Computed values

| Crystal | Symmetry | Case | experiment | Method | Remark | Enthalpy of formation [eV atom⁻¹] |
|---|---|---|---|---|---|---|
| La2RhCuGe4 | #38 | - | - | vdW-DF2 | doubtful: it includes the strain energy of another functional's geometry | -0.51 |
| C3F3BrN2S3 | #11 | - | - | rVV10 | - | -0.36 |
| La2RhGa4Ge2 | I4/mmm | - | - | r²SCAN | - | -0.73 |
| Zr2NiSi2 | #71 | - | - | MS1 | doubtful: it includes the strain energy of another functional's geometry | -0.84 |
| Cd2LuSbO6 | #12 | - | - | r²SCAN | - | -2.11 |
| LaCoNb2O7Br | #123 | - | - | r²SCAN | - | -2.74 |
| Ba2OsBiO6 | #148 | - | - | r²SCAN | - | -2.07 |
| Ti2SiMoC4 | #156 | - | - | rMS-RPBEl | doubtful: it includes the strain energy of another functional's geometry | 0.06 |
| cubic perovskite BaMoO3 | Pm-3m | - | formation enthalpy -1234 kJ/mol | r²SCAN+rVV10 | - | -2.73 |
| ScZrP2 | #227 | - | - | MS-B86bl | doubtful: it includes the strain energy of another functional's geometry | -1.48 |
| In3Ga2Sb5 | I-4m2 | - | - | GGA-PBEsol | - | -0.08 |
| AuInSn | #12 | - | - | GGA-PBEsol | - | -0.16 |
| Fe4Mn8In3Ga | #221 | - | - | r²SCAN-L | doubtful: it includes the strain energy of another functional's geometry | 0.09 |
| Ba3Ga4Sn2 | #12 | - | - | GGA-PBEsol | - | -0.57 |
| V3S2Te4 | P3m1 | spins ferromagnetic | - | rev-vdW-DF2 | - | -0.47 |
| Hf2FeIr3 | #65 | - | - | r²SCAN+rVV10 | doubtful: it includes the strain energy of another functional's geometry | -0.77 |
| Ca2MgCu2 | #71 | - | - | PET-OMat-S (machine-learned potential) | - | -0.15 |
| ZnPb2SnTe4 | P2/m | - | - | HSE | doubtful: it includes the strain energy of another functional's geometry | -0.34 |
| FeCoCd | #194 | - | - | RPA@PBEsol | doubtful: it includes the strain energy of another functional's geometry | 0.31 |
| K2Mg2SbBi | #99 | - | - | BLYP | - | -0.64 |
| Ba3Sr3Zn2CdGa3 | Imm2 | - | - | HSE | - | -0.26 |
| Zr2Si (dizirconium silicide) | #140 | - | formation enthalpy -50 kcal/mol, or -0.723 eV/atom (CuAl2 type, 298 K) | RPA@r²SCAN | - | -0.80 |
| TaAu2 | #191 | - | - | RPA@r²SCAN | doubtful: it includes the strain energy of another functional's geometry | -0.04 |
| KNiRhCl6 | P-31c | - | - | PET-OMat-S (machine-learned potential) | - | -1.12 |
| FeCoPI | Pmm2 | - | - | r²SCAN+rVV10 | - | 0.10 |
| AuPbBi | #156 | - | - | RPA@r²SCAN | - | 0.03 |
| VNb2TiN4 | #156 | - | - | TM | doubtful: it includes the strain energy of another functional's geometry | -1.26 |
| Co7Rh | #44 | - | - | MACE-MPA-0 (machine-learned potential) | - | 0.03 |
| Cs2LiCoI6 | P-3m1 | - | - | PET-OMat-S (machine-learned potential) | - | -1.03 |
| In6AlPSb6 | #44 | - | - | GGA-PBEsol | - | -0.08 |
| Ir3AgCu4 | #8 | - | - | r²SCAN | - | 0.20 |
| TaP | Cmcm | - | - | TM | - | -0.71 |